elementary step Hf(NH)I₂* + H* → Hf(NH)I* + HI* on Hf/N-terminated HfN(100); optB88-vdW//rev-vdW-DF2 (remark: the same calculation in rev-vdW-DF2 missed its lab check; a lower minimum lies just before the saddle; the saddle is mainly another motion than the bond's breaking; a reactant or product has no intact minimum); activation barrier from the separately adsorbed reactants: 3.02 eV